Simulation summary

| Crystal | Symmetry | Method | Average distance between W and its 3 nearest neighbours [Å] | Average distance between Mo and its 3 nearest neighbours [Å] |
|---|---|---|---|---|
| Mo2WZrS6Te2 | Cm | r2SCAN+D3(BJ) | 2.400 | 2.420 |